Simulation summary

We ran SevenNet-l3i5 (machine-learned potential) on CsLiTa2O6 (#225) and found that its bulk elastic modulus is 185 GPa.
We ran DFT (PBEsol) on YPaO4 (I41/amd) and found that its elastic modulus C13 is 114.0 GPa, its elastic modulus C33 is 421.6 GPa, its elastic modulus C44 is 67.69 GPa, its ν (Hill average) is 0.314, its polycrystalline longitudinal elastic wave velocity vl is 6.244 km/s and its polycrystalline shear wave velocity is 3.254 km/s.
We ran DFT (PBE) on ScCu3S3 (#148) (remark: doubtful: it includes the strain energy of another functional's geometry) and found that its formation energy from the elements is -0.78 eV per atom.
When Li2CuO2 (#15) is calculated with DFT (LDA), the crystal density is 3.763 g/cm³, the ⟨dNN⟩ is 1.872 Å, the a-axis lattice constant is 4.720 Å, the cell parameter along the b axis is 9.034 Å, the lattice constant c is 4.628 Å and the conventional-cell β is 101.8 °. Experimentally, Li2CuO2 (Immm) has a density of 3.68 g/cm³ (single crystal, X-ray diffraction).